First-principles data

Calculations on Zr$_{3}$Tc$_{2}$Pd (P$\bar{3}$m1, #164) with r2SCAN meta-GGA yield a shear modulus of 67 GPa and a Young's modulus of 179 GPa.
With r2SCAN meta-GGA, we obtain for TaSb$_{2}$ (tantalum diantimonide) (C2/m, #12) a shear modulus of 78 GPa and a Young's modulus of 190 GPa.
Calculations on MgInGaTe4 (I-4) with r2SCAN meta-GGA yield a shear modulus of 14 GPa and a Young's modulus of 36 GPa.
With r2SCAN meta-GGA, we obtain for NiV$_{2}$S$_{4}$ (C2/m, #12) a shear modulus of 55 GPa and a Young's modulus of 135 GPa.
With r2SCAN meta-GGA, we obtain for GaGeO$_{3}$ (P$\bar{3}$1m, #162) a shear modulus of 64 GPa and a Young's modulus of 165 GPa.
With r2SCAN+rVV10, we obtain for HfSnO$_{4}$ (Cmmm, #65) a shear modulus of 103 GPa and a Young's modulus of 267 GPa.
Calculations on LuTiSbO6 (P312) with r2SCAN meta-GGA yield a shear modulus of 83 GPa and a Young's modulus of 215 GPa.
With r2SCAN+U, we obtain for Cr$_{4}$SiS$_{8}$ (F$\bar{4}$3m, #216) a shear modulus of 37 GPa and a Young's modulus of 95 GPa.
Calculations on MgFeGe2O6 (C2/c) with r2SCAN+U yield a shear modulus of 64 GPa and a Young's modulus of 165 GPa.
Calculations on Ca$_{3}$VN$_{3}$ (Cmcm, #63) with r2SCAN meta-GGA yield a shear modulus of 55 GPa and a Young's modulus of 138 GPa.
With r2SCAN meta-GGA, we obtain for ThNF (thorium nitride fluoride) (R$\bar{3}$m, #166) a shear modulus of 67 GPa and a Young's modulus of 174 GPa.
Calculations on La$_{3}$Pd$_{7}$Ge$_{4}$ (C2/m, #12) with r2SCAN meta-GGA yield a shear modulus of 40 GPa and a Young's modulus of 107 GPa.